{"formula": "MgInSnBi", "case": "(110)-oriented film, thickness: approx. 7 Å, indexing: ordered cell, substitution: Pb for outermost In", "xc": "vdW-DF3-opt1", "work function [eV]": 4.08}